Computed values

KAlTe2 (space group P42/m, tetragonal), +1.5% (001) biaxial strain / r²SCAN / hole effective mass (harmonic mean over directions): 0.965 m_0 / elastic strain energy: 0.760 meV/atom / mean in-plane stress σ_∥ (positive = tensile): 0.178 GPa
BaTa2S6 (space group C2/m) / r²SCAN / hole effective mass (harmonic mean over directions): 0.598 m_0
Sc2GeO5 (space group C2/c, monoclinic), -2% uniaxial strain parallel to [010] / HSE (remark: doubtful) / hole effective mass (harmonic mean over directions): 2.875 m_0
ZrSn2S4Se2 (space group Cm, monoclinic), +0.8% uniaxial strain parallel to [010] / DFT-LDA (remark: doubtful) / hole effective mass (harmonic mean over directions): 0.437 m_0
NaScTe2 (space group R-3m) / r²SCAN / hole effective mass (harmonic mean over directions): 0.305 m_0
Hf4SnS3Se7 (space group P3m1, trigonal) / LAK / hole effective mass (harmonic mean over directions): 0.309 m_0
AuAlO2 (space group Pna21, orthorhombic) / r²SCAN / hole effective mass (harmonic mean over directions): 1.921 m_0
CdTe (space group P42/mnm, tetragonal), under +2.25% shear between [001] and [110] / MVS / hole effective mass (harmonic mean over directions): 0.467 m_0 [measured: unstrained CdTe (zincblende, F-43m): hole mass 0.66 m_e (77 K)]
In3Ga3AsN5 (space group Pm, monoclinic) / r²SCAN / hole effective mass (harmonic mean over directions): 0.220 m_0
n-butane (C4H10), -3.6% (001) biaxial strain / HSE06+D3 (remark: doubtful) / hole effective mass (harmonic mean over directions): 2.672 m_0
InGa2Al3As6 (space group P3m1, trigonal), +1.6% uniaxial deformation along [11-20], cell otherwise fixed / AK13 / hole effective mass (harmonic mean over directions): 0.368 m_0
C4H6N6Se3 (space group C2/c, monoclinic) / r²SCAN+D3(BJ) / hole effective mass (harmonic mean over directions): 1.911 m_0
Ba3ZrTi2O9 (space group Amm2) / r²SCAN+rVV10 (remark: doubtful) / hole effective mass (harmonic mean over directions): 1.411 m_0
Ta2O5 (space group C2/m), +1.6% uniaxial strain along [001] / GGA-PBEsol / hole effective mass (harmonic mean over directions): 1.260 m_0 / elastic strain energy: -0.018 meV/atom / uniaxial stress (+ tensile, − compressive): 0.145 GPa
Rb2ZnCl2Br2 (space group I4/mmm, tetragonal) / GGA-PBEsol (remark: doubtful) / hole effective mass (harmonic mean over directions): 1.846 m_0
CdAl4SbAs3Se (space group Pm, monoclinic), +0.75% (100) biaxial strain / GGA-PBEsol / hole effective mass (harmonic mean over directions): 0.264 m_0 / elastic strain energy: 1.074 meV/atom / mean in-plane stress σ_∥ (positive = tensile): 0.957 GPa